Calculated properties

B2 NiAl, (110) surface plane, 14.2 Å thick layer by DFT-PBE => specific surface energy 1.74 J/m2
Sn2PbSi2Ge5 in C2 by PBE+D3(BJ) (remark: doubtful: it includes the strain energy of another functional's geometry) => formation energy from the elements 0.10 eV per atom
B2 TiZn, (110) surface plane, 10.9 Å thick layer by revTPSS => calculated band-gap energy 0.00 eV
Hg2ZnTe3 in C2, Au substituting for Hg, 1 in 8 by DFT-PBEsol (remark: doubtful: it includes the strain energy of another functional's geometry) => energy of substitution 0.43 eV
In4N3As in Cm by PET-OMAD-S (machine-learned potential) => cell volume per atom 18.3 A^3/atom
YAuGe in P63mc by DFT-PBE (remark: doubtful) => density of electronic states g(E) within roughly 0.2 eV on either side of the Fermi level 0.147 states/eV per atom
zinc-blende MgSe, (110) surface plane, 12.6 Å thick layer by rSCAN => IP 6.55 eV
MgMnO3 in R-3, zinc-on-magnesium substitution (Zn_Mg), sublattice concentration 1/8 by DFT (r2SCAN) => cell parameter a 4.932 Å, c lattice constant 13.71 Å, mean distance between the dopant and its 6 nearest neighbours 2.119 Å, relative change in volume per atom 0.218 %